1. bare TiO$_2$-terminated tetragonal SrTiO$_3$(001) after adsorption of 5.0 HCl per nm², 1.21 nm² surface cell: r2SCAN+rVV10 (remark: a rebuilt layer, which a real surface needn't reach) Q$_{Bader}$ (mean, before modification) of surface O that ends up bonded to 1 added H -1.25 e, mean Bader charge of surface O bonded to 1 added H, after modification -1.32 e, mean length of the intact back bonds to Sr, Ti before the modification (surface O bonded to 1 H of the added atoms) 2.311 Å, mean length of the intact back bonds to Sr, Ti after the modification (surface O bonded to 1 H of the added atoms) 2.442 Å